First-principles data

formula	space group	functional	remark	lowest Γ-point phonon frequency excluding acoustic modes (imaginary reported as negative) [cm⁻¹]
Mn3ReO6	P21/c	PBEsol	not the ground state; doubtful	63.47